Q: What does r2SCAN+rVV10 give for the reaction Hf(NMe2)4 → Hf(NMe2)3* + NMe2* (Hf(NMe2)4 = tetrakis(dimethylamido)hafnium) at a full inhibitor layer of C6H6 (bound by C6H6 → C6H6*; 2.5 per nm²) on bare (0001) face of ruthenium (1.57 nm² periodic slab model) (remark: not checked against measurements; the inhibitors move aside, over an unknown barrier)?
A: The final-state energy with products adsorbed, relative to reactants at infinite separation is 0.51 eV.

Q: What does optB88-vdW//rev-vdW-DF2 give for AlHBr₂* → AlBr₂* + H* on Mo(110) (remark: this method puts whole depositions too far uphill)?
A: The reaction energy relative to isolated adsorbed species, without coadsorbate interactions is -0.05 eV.